crystal  space group  case  theory  volume [Å³ per atom]
Hf3N4  No. 220  -  PET-MAD-S 1.6 (machine-learned potential)  15.5
ScNbO4  No. 115  -  PBEsol  10.4
Al2AsSb  P3m1  -  optB88-vdW  26.7
ordered InP0.5As0.5  No. 160  -  WC  27.3
Sc3AlO6  No. 155  -  PBEsol  10.8
La2CoZn8  No. 123  -  PBE  20.6
Fe2S3  No. 167  uniaxial strain ε = +1.5% along [0001]  PBEsol  13.2
GeSi2O6  No. 5  uniaxial strain ε = +0.8% along [001]  LDA  12.2